First-principles data

At the r²SCAN level, CaPd3Sn2 (C2/m) shows an ω_p of 3.26 eV, a Fermi-surface rms average of v_F of 4.22 ×10⁵ m/s, an interconnect figure of merit ρλ of 21.1 ×10⁻¹⁶ Ω m², a lowest Drude plasma frequency of 2.46 eV, a maximum Drude plasma frequency of 3.78 eV and a product of resistivity and electron mean free path along the most favourable axis of 15.7 ×10⁻¹⁶ Ω m².